{"compound": "freestanding HfO2 membrane with (001) faces and 6 cation layers, derived from the polar oIII polymorph (Pca2_1)", "system": "polar axis c, 1×2 cell, with 2 × (OH⁻ added on the positive face and H⁺ added on the negative face), doped with 1 Al for Hf and 1 interstitial H per 52 Å² cell, dopants in the outermost cation layer at the polarization's positive face", "method": "LDA on r2SCAN+rVV10 geometries", "remark": "the same calculation in r2SCAN+rVV10 missed its lab check", "ΔE_seg vs. mid-slab site (< 0 if segregation is favored) [eV per Al]": -1.433}